Simulation summary

According to DFT-HSE06, strontium zinc oxide (Pnma) (temperature: 300) has a BTE-calculated κ_latt in the direction of easiest heat flow at 300 K (DFT-HSE06) of 6.09 W/(m K), an isotopically pure mean κL at 300 K (HSE06, BTE) of 4.98 W/(m K), a four-phonon scattering fraction for heat-carrying phonons at 300 K (BTE, HSE06) of 5.8 %, a phonon mean free path at 50% cumulative lattice thermal conductivity at 300 K (BTE, HSE06) of 24.5 nm, a κph(300 K) along a from HSE06 Boltzmann transport calculations of 4.86 W/(m K) and a HSE06-BTE κl ∥ b at 300 K of 6.09 W/(m K).
At the DFT-HSE06 level, DySi3O (P-3m1) (temperature: 300) shows a BTE-calculated κ_latt in the direction of easiest heat flow at 300 K (DFT-HSE06) of 23.52 W/(m K), an isotopically pure mean κL at 300 K (HSE06, BTE) of 17.87 W/(m K), a four-phonon scattering fraction for heat-carrying phonons at 300 K (BTE, HSE06) of 4.7 %, a phonon mean free path at 50% cumulative lattice thermal conductivity at 300 K (BTE, HSE06) of 42.4 nm, a κph(300 K) along a from HSE06 Boltzmann transport calculations of 23.52 W/(m K) and a HSE06-BTE κl ∥ b at 300 K of 23.52 W/(m K).
At the DFT-HSE06 level, α-zinc orthophosphate (temperature: 300) shows a BTE-calculated κ_latt in the direction of easiest heat flow at 300 K (DFT-HSE06) of 3.99 W/(m K), an isotopically pure mean κL at 300 K (HSE06, BTE) of 3.33 W/(m K), a four-phonon scattering fraction for heat-carrying phonons at 300 K (BTE, HSE06) of 26.7 %, a phonon mean free path at 50% cumulative lattice thermal conductivity at 300 K (BTE, HSE06) of 38.5 nm, a κph(300 K) along a from HSE06 Boltzmann transport calculations of 3.95 W/(m K) and a HSE06-BTE κl ∥ b at 300 K of 3.35 W/(m K).
According to DFT-HSE06, LaAgRu4O12 (C2/m) (temperature: 300) (remark: without scattering by spins) has a BTE-calculated κ_latt in the direction of easiest heat flow at 300 K (DFT-HSE06) of 4.47 W/(m K), an isotopically pure mean κL at 300 K (HSE06, BTE) of 3.44 W/(m K), a κph(300 K) along a from HSE06 Boltzmann transport calculations of 4.47 W/(m K), a HSE06-BTE κl ∥ b at 300 K of 4.11 W/(m K) and a c-axis lattice thermal conductivity at 300 K from the Boltzmann transport equation with HSE06 of 1.65 W/(m K).
At the DFT-HSE06 level, Lu2Cu3FeO6 (C2/m) (temperature: 300, grain: 50) (remark: without scattering by spins) shows a BTE-calculated κ_latt in the direction of easiest heat flow at 300 K (DFT-HSE06) of 18.83 W/(m K), an isotopically pure mean κL at 300 K (HSE06, BTE) of 13.02 W/(m K), a κph(300 K) along a from HSE06 Boltzmann transport calculations of 9.82 W/(m K), a HSE06-BTE κl ∥ b at 300 K of 10.21 W/(m K) and a c-axis lattice thermal conductivity at 300 K from the Boltzmann transport equation with HSE06 of 17.77 W/(m K).
At the DFT-HSE06 level, CsZnIn2P3 (Ama2) (temperature: 300) shows a BTE-calculated κ_latt in the direction of easiest heat flow at 300 K (DFT-HSE06) of 2.57 W/(m K), an isotopically pure mean κL at 300 K (HSE06, BTE) of 2.24 W/(m K), a relative weight of four-phonon processes in the scattering of heat-conducting phonons at 300 K with the HSE06 hybrid functional of 16 %, a phonon mean free path at 50% cumulative lattice thermal conductivity at 300 K (BTE, HSE06) of 18.9 nm, a κph(300 K) along a from HSE06 Boltzmann transport calculations of 2.57 W/(m K) and a HSE06-BTE κl ∥ b at 300 K of 2.02 W/(m K).
At the DFT-HSE06 level, Co2Al4O9 (P-3c1) (temperature: 300) shows a BTE-calculated κ_latt in the direction of easiest heat flow at 300 K (DFT-HSE06) of 35.31 W/(m K), an isotopically pure mean κL at 300 K (HSE06, BTE) of 35.30 W/(m K), a four-phonon scattering fraction for heat-carrying phonons at 300 K (BTE, HSE06) of 1.8 %, a phonon mean free path at 50% cumulative lattice thermal conductivity at 300 K (BTE, HSE06) of 99.2 nm, a κph(300 K) along a from HSE06 Boltzmann transport calculations of 34.77 W/(m K) and a HSE06-BTE κl ∥ b at 300 K of 34.77 W/(m K).
At the DFT-HSE06 level, CuAuSe3S (P21/m) shows a BTE-calculated κ_latt in the direction of easiest heat flow at 300 K (DFT-HSE06) of 4.90 W/(m K).
According to DFT-HSE06, HfSnO4 (Cmmm) (temperature: 300, grain: 20) has a BTE-calculated κ_latt in the direction of easiest heat flow at 300 K (DFT-HSE06) of 47.85 W/(m K), an isotopically pure mean κL at 300 K (HSE06, BTE) of 34.32 W/(m K), a four-phonon scattering fraction for heat-carrying phonons at 300 K (BTE, HSE06) of 3.5 %, a phonon mean free path at 50% cumulative lattice thermal conductivity at 300 K (BTE, HSE06) of 77.4 nm, a κph(300 K) along a from HSE06 Boltzmann transport calculations of 25.49 W/(m K) and a HSE06-BTE κl ∥ b at 300 K of 27.70 W/(m K).
According to DFT-HSE06, ThMgAsN (R-3m) (temperature: 300) has a BTE-calculated κ_latt in the direction of easiest heat flow at 300 K (DFT-HSE06) of 8.38 W/(m K), an isotopically pure mean κL at 300 K (HSE06, BTE) of 7.27 W/(m K), a four-phonon scattering fraction for heat-carrying phonons at 300 K (BTE, HSE06) of 5.0 %, a phonon mean free path at 50% cumulative lattice thermal conductivity at 300 K (BTE, HSE06) of 46.0 nm, a κph(300 K) along a from HSE06 Boltzmann transport calculations of 8.38 W/(m K) and a HSE06-BTE κl ∥ b at 300 K of 8.38 W/(m K).
At the DFT-HSE06 level, phosphorus oxynitride (I212121) (temperature: 300) shows a BTE-calculated κ_latt in the direction of easiest heat flow at 300 K (DFT-HSE06) of 58.56 W/(m K), an isotopically pure mean κL at 300 K (HSE06, BTE) of 52.85 W/(m K), a four-phonon scattering fraction for heat-carrying phonons at 300 K (BTE, HSE06) of 10.0 %, a phonon mean free path at 50% cumulative lattice thermal conductivity at 300 K (BTE, HSE06) of 52.6 nm, a κph(300 K) along a from HSE06 Boltzmann transport calculations of 52.99 W/(m K) and a HSE06-BTE κl ∥ b at 300 K of 58.56 W/(m K).
At the DFT-HSE06 level, Be2GeSiN4 (I-4) (temperature: 300) shows a BTE-calculated κ_latt in the direction of easiest heat flow at 300 K (DFT-HSE06) of 113.39 W/(m K), an isotopically pure mean κL at 300 K (HSE06, BTE) of 117.63 W/(m K), a four-phonon scattering fraction for heat-carrying phonons at 300 K (BTE, HSE06) of 1.2 %, a phonon mean free path at 50% cumulative lattice thermal conductivity at 300 K (BTE, HSE06) of 262.0 nm, a κph(300 K) along a from HSE06 Boltzmann transport calculations of 94.39 W/(m K) and a HSE06-BTE κl ∥ b at 300 K of 94.39 W/(m K).
At the DFT-HSE06 level, rock-salt yttrium nitride (Fm-3m) (temperature: 300) shows a BTE-calculated κ_latt in the direction of easiest heat flow at 300 K (DFT-HSE06) of 21.26 W/(m K), an isotopically pure mean κL at 300 K (HSE06, BTE) of 21.26 W/(m K), a four-phonon scattering fraction for heat-carrying phonons at 300 K (BTE, HSE06) of 8.2 %, a phonon mean free path at 50% cumulative lattice thermal conductivity at 300 K (BTE, HSE06) of 36.2 nm, a κph(300 K) along a from HSE06 Boltzmann transport calculations of 21.26 W/(m K) and a HSE06-BTE κl ∥ b at 300 K of 21.26 W/(m K).
At the DFT-HSE06 level, tungsten dioxide (P21) (temperature: 300) shows a BTE-calculated κ_latt in the direction of easiest heat flow at 300 K (DFT-HSE06) of 38.32 W/(m K), an isotopically pure mean κL at 300 K (HSE06, BTE) of 32.13 W/(m K), a four-phonon scattering fraction for heat-carrying phonons at 300 K (BTE, HSE06) of 1.4 %, a phonon mean free path at 50% cumulative lattice thermal conductivity at 300 K (BTE, HSE06) of 154.5 nm, a κph(300 K) along a from HSE06 Boltzmann transport calculations of 38.22 W/(m K) and a HSE06-BTE κl ∥ b at 300 K of 26.20 W/(m K).
According to DFT-HSE06, Be2PN3 (Cmc21) (temperature: 300, grain: 20) has a BTE-calculated κ_latt in the direction of easiest heat flow at 300 K (DFT-HSE06) of 149.49 W/(m K), an isotopically pure mean κL at 300 K (HSE06, BTE) of 124.91 W/(m K), a four-phonon scattering fraction for heat-carrying phonons at 300 K (BTE, HSE06) of 2.7 %, a phonon mean free path at 50% cumulative lattice thermal conductivity at 300 K (BTE, HSE06) of 148.5 nm, a κph(300 K) along a from HSE06 Boltzmann transport calculations of 104.65 W/(m K) and a HSE06-BTE κl ∥ b at 300 K of 119.91 W/(m K).
At the DFT-HSE06 level, disilicon dinitride oxide (Pbcn) (temperature: 300) shows a BTE-calculated κ_latt in the direction of easiest heat flow at 300 K (DFT-HSE06) of 78.61 W/(m K), an isotopically pure mean κL at 300 K (HSE06, BTE) of 69.29 W/(m K), a four-phonon scattering fraction for heat-carrying phonons at 300 K (BTE, HSE06) of 7.7 %, a phonon mean free path at 50% cumulative lattice thermal conductivity at 300 K (BTE, HSE06) of 206.9 nm, a κph(300 K) along a from HSE06 Boltzmann transport calculations of 52.84 W/(m K) and a HSE06-BTE κl ∥ b at 300 K of 73.00 W/(m K).
According to DFT-HSE06, magnesium oxide (temperature: 300, grain: 1) has a BTE-calculated κ_latt in the direction of easiest heat flow at 300 K (DFT-HSE06) of 54.38 W/(m K), an isotopically pure mean κL at 300 K (HSE06, BTE) of 61.10 W/(m K), a four-phonon scattering fraction for heat-carrying phonons at 300 K (BTE, HSE06) of 10.0 %, a phonon mean free path at 50% cumulative lattice thermal conductivity at 300 K (BTE, HSE06) of 42.7 nm, a κph(300 K) along a from HSE06 Boltzmann transport calculations of 54.38 W/(m K) and a HSE06-BTE κl ∥ b at 300 K of 54.38 W/(m K). In experiments on it, the thermal conductivity is 36 W/(m K) (cubic).
According to DFT-HSE06, Na4NiPtO4 (Pmmm) (temperature: 300) has a BTE-calculated κ_latt in the direction of easiest heat flow at 300 K (DFT-HSE06) of 36.33 W/(m K), an isotopically pure mean κL at 300 K (HSE06, BTE) of 16.06 W/(m K), a four-phonon scattering fraction for heat-carrying phonons at 300 K (BTE, HSE06) of 11.7 %, a phonon mean free path at 50% cumulative lattice thermal conductivity at 300 K (BTE, HSE06) of 37.5 nm, a κph(300 K) along a from HSE06 Boltzmann transport calculations of 7.50 W/(m K) and a HSE06-BTE κl ∥ b at 300 K of 36.33 W/(m K).
According to DFT-HSE06, Li2YScC2 (R3m) (temperature: 300) has a BTE-calculated κ_latt in the direction of easiest heat flow at 300 K (DFT-HSE06) of 18.67 W/(m K), an isotopically pure mean κL at 300 K (HSE06, BTE) of 18.16 W/(m K), a four-phonon scattering fraction for heat-carrying phonons at 300 K (BTE, HSE06) of 6.7 %, a phonon mean free path at 50% cumulative lattice thermal conductivity at 300 K (BTE, HSE06) of 84.7 nm, a κph(300 K) along a from HSE06 Boltzmann transport calculations of 18.67 W/(m K) and a HSE06-BTE κl ∥ b at 300 K of 18.67 W/(m K).
At the DFT-HSE06 level, Cs2CuTaSe4 (Fddd) (temperature: 300) shows a BTE-calculated κ_latt in the direction of easiest heat flow at 300 K (DFT-HSE06) of 0.70 W/(m K), an isotopically pure mean κL at 300 K (HSE06, BTE) of 0.37 W/(m K), a four-phonon scattering fraction for heat-carrying phonons at 300 K (BTE, HSE06) of 24.5 %, a phonon mean free path at 50% cumulative lattice thermal conductivity at 300 K (BTE, HSE06) of 2.9 nm, a κph(300 K) along a from HSE06 Boltzmann transport calculations of 0.70 W/(m K) and a HSE06-BTE κl ∥ b at 300 K of 0.22 W/(m K).
According to DFT-HSE06, Be2SiO4 (I-42d) (temperature: 300) has a BTE-calculated κ_latt in the direction of easiest heat flow at 300 K (DFT-HSE06) of 85.35 W/(m K), an isotopically pure mean κL at 300 K (HSE06, BTE) of 85.84 W/(m K), a four-phonon scattering fraction for heat-carrying phonons at 300 K (BTE, HSE06) of 2.0 %, a phonon mean free path at 50% cumulative lattice thermal conductivity at 300 K (BTE, HSE06) of 124.1 nm, a κph(300 K) along a from HSE06 Boltzmann transport calculations of 85.35 W/(m K) and a HSE06-BTE κl ∥ b at 300 K of 85.35 W/(m K).
At the DFT-HSE06 level, SiB2O5 (C2) (temperature: 300) shows a BTE-calculated κ_latt in the direction of easiest heat flow at 300 K (DFT-HSE06) of 48.05 W/(m K), an isotopically pure mean κL at 300 K (HSE06, BTE) of 38.31 W/(m K), a four-phonon scattering fraction for heat-carrying phonons at 300 K (BTE, HSE06) of 6.9 %, a phonon mean free path at 50% cumulative lattice thermal conductivity at 300 K (BTE, HSE06) of 134.5 nm, a κph(300 K) along a from HSE06 Boltzmann transport calculations of 39.41 W/(m K) and a HSE06-BTE κl ∥ b at 300 K of 26.66 W/(m K).
At the DFT-HSE06 level, SnGeSi2 (I212121) shows a BTE-calculated κ_latt in the direction of easiest heat flow at 300 K (DFT-HSE06) of 29.42 W/(m K) and a κL enhancement of the isotopically pure crystal over natural abundance at 300 K in HSE06 of 11.1 %.
According to DFT-HSE06, ZnMn2TaON3 (Cm) (temperature: 300) (remark: without scattering by spins) has a BTE-calculated κ_latt in the direction of easiest heat flow at 300 K (DFT-HSE06) of 15.33 W/(m K), an isotopically pure mean κL at 300 K (HSE06, BTE) of 12.53 W/(m K), a κph(300 K) along a from HSE06 Boltzmann transport calculations of 10.55 W/(m K), a HSE06-BTE κl ∥ b at 300 K of 15.33 W/(m K) and a c-axis lattice thermal conductivity at 300 K from the Boltzmann transport equation with HSE06 of 10.44 W/(m K).
According to DFT-HSE06, MgVO2 (P4/mmm) (temperature: 300) (remark: without scattering by spins) has a BTE-calculated κ_latt in the direction of easiest heat flow at 300 K (DFT-HSE06) of 42.10 W/(m K), an isotopically pure mean κL at 300 K (HSE06, BTE) of 41.18 W/(m K), a κph(300 K) along a from HSE06 Boltzmann transport calculations of 42.10 W/(m K), a HSE06-BTE κl ∥ b at 300 K of 42.10 W/(m K) and a c-axis lattice thermal conductivity at 300 K from the Boltzmann transport equation with HSE06 of 35.14 W/(m K).
According to DFT-HSE06, lithium vanadium disulfide (R3m) (temperature: 300) (remark: without scattering by spins) has a BTE-calculated κ_latt in the direction of easiest heat flow at 300 K (DFT-HSE06) of 11.14 W/(m K), an isotopically pure mean κL at 300 K (HSE06, BTE) of 8.18 W/(m K), a κph(300 K) along a from HSE06 Boltzmann transport calculations of 11.14 W/(m K), a HSE06-BTE κl ∥ b at 300 K of 11.14 W/(m K) and a c-axis lattice thermal conductivity at 300 K from the Boltzmann transport equation with HSE06 of 1.98 W/(m K).
According to HSE06+D3, B2OS2 (P-3m1) (temperature: 300) has a BTE-calculated κ_latt in the direction of easiest heat flow at 300 K (DFT-HSE06) of 72.83 W/(m K), an isotopically pure mean κL at 300 K (HSE06, BTE) of 52.05 W/(m K), a four-phonon scattering fraction for heat-carrying phonons at 300 K (BTE, HSE06) of 9.0 %, a phonon mean free path at 50% cumulative lattice thermal conductivity at 300 K (BTE, HSE06) of 174.3 nm, a κph(300 K) along a from HSE06 Boltzmann transport calculations of 72.83 W/(m K) and a HSE06-BTE κl ∥ b at 300 K of 72.83 W/(m K).
At the DFT-HSE06 level, aluminum antimonate (I41md) (temperature: 300) shows a BTE-calculated κ_latt in the direction of easiest heat flow at 300 K (DFT-HSE06) of 31.00 W/(m K), an isotopically pure mean κL at 300 K (HSE06, BTE) of 28.44 W/(m K), a four-phonon scattering fraction for heat-carrying phonons at 300 K (BTE, HSE06) of 1.9 %, a phonon mean free path at 50% cumulative lattice thermal conductivity at 300 K (BTE, HSE06) of 80.6 nm, a κph(300 K) along a from HSE06 Boltzmann transport calculations of 26.86 W/(m K) and a HSE06-BTE κl ∥ b at 300 K of 26.86 W/(m K).
At the HSE06+D3 level, Al2CS (R-3m) (temperature: 300) shows a BTE-calculated κ_latt in the direction of easiest heat flow at 300 K (DFT-HSE06) of 106.36 W/(m K), an isotopically pure mean κL at 300 K (HSE06, BTE) of 74.02 W/(m K), a four-phonon scattering fraction for heat-carrying phonons at 300 K (BTE, HSE06) of 4.4 %, a phonon mean free path at 50% cumulative lattice thermal conductivity at 300 K (BTE, HSE06) of 270.0 nm, a κph(300 K) along a from HSE06 Boltzmann transport calculations of 106.36 W/(m K) and a HSE06-BTE κl ∥ b at 300 K of 106.36 W/(m K).
According to DFT-HSE06, BaMgPd2O6 (P-31m) (temperature: 300) has a BTE-calculated κ_latt in the direction of easiest heat flow at 300 K (DFT-HSE06) of 14.62 W/(m K), an isotopically pure mean κL at 300 K (HSE06, BTE) of 11.21 W/(m K), a four-phonon scattering fraction for heat-carrying phonons at 300 K (BTE, HSE06) of 8.8 %, a phonon mean free path at 50% cumulative lattice thermal conductivity at 300 K (BTE, HSE06) of 20.8 nm, a κph(300 K) along a from HSE06 Boltzmann transport calculations of 14.62 W/(m K) and a HSE06-BTE κl ∥ b at 300 K of 14.62 W/(m K).
According to DFT-HSE06, tetragonal lithium metaborate (temperature: 300) has a BTE-calculated κ_latt in the direction of easiest heat flow at 300 K (DFT-HSE06) of 38.12 W/(m K), an isotopically pure mean κL at 300 K (HSE06, BTE) of 37.40 W/(m K), a four-phonon scattering fraction for heat-carrying phonons at 300 K (BTE, HSE06) of 4.0 %, a phonon mean free path at 50% cumulative lattice thermal conductivity at 300 K (BTE, HSE06) of 73.6 nm, a κph(300 K) along a from HSE06 Boltzmann transport calculations of 35.12 W/(m K) and a HSE06-BTE κl ∥ b at 300 K of 35.12 W/(m K).
At the DFT-HSE06 level, zinc-blende gallium nitride (temperature: 300) shows a BTE-calculated κ_latt in the direction of easiest heat flow at 300 K (DFT-HSE06) of 226.32 W/(m K), an isotopically pure mean κL at 300 K (HSE06, BTE) of 326.27 W/(m K), a four-phonon scattering fraction for heat-carrying phonons at 300 K (BTE, HSE06) of 5.6 %, a phonon mean free path at 50% cumulative lattice thermal conductivity at 300 K (BTE, HSE06) of 286.2 nm, a κph(300 K) along a from HSE06 Boltzmann transport calculations of 226.32 W/(m K) and a HSE06-BTE κl ∥ b at 300 K of 226.32 W/(m K). In the lab, GaN (P63mc) shows a thermal conductivity of 2 W/(cm K), or 200 W/(m K) (single crystal, 1e+18 carriers per cm³, in the basal plane, 298 K, n-type, laser flash).